crystal  symmetry  case  functional  remark  Q_eff (Pd vacancy, ∥ c, 300 °C), formation plus migration [eV]  Q_eff (Si vacancy, ∥ c, 300 °C), formation plus migration [eV]  Ea,eff for Pd_i-mediated diffusion along [001] at 300 °C (formation + migration) [eV]  Ea,eff for Si_i-mediated diffusion along [001] at 300 °C (formation + migration) [eV]
Pd2Si  P-62m  0.2 at.% excess Pd  RPBE + dilute-defect thermodynamics  the same calculation in r2SCAN missed its lab check on diffusion in compounds; the crystal distorts easily, so it may depend on the cell  2.01  0.36  1.34  1.42